Simulation summary

| Formula | Case | Theory | Remark | Zero-point energy correction to the forward activation energy, with hydrogen [eV] | Change in forward barrier height due to zero-point energy, deuterated [eV] | Zero-point correction to the reverse barrier with hydrogen [eV] | Change in reverse barrier height due to zero-point energy, D case [eV] | ZPE correction to the reaction energy (H) [eV] | Zero-point vibrational energy (ZPVE) correction to the energy of reaction, deuterium case [eV] |
|---|---|---|---|---|---|---|---|---|---|
| a Si dangling bond (backed by three O) near the interface of SiO2 on Si(111) (model 2) | 1.2 Å into the amorphous SiO2 from interface 1, total charge 0, reaction: Si• + H2 → Si-H + H | DFT-r2SCAN | one path at one site in one model; only H's modes are counted; the same calculation in HSE06 missed its lab check | -0.125 | -0.089 | -0.063 | -0.045 | -0.062 | -0.044 |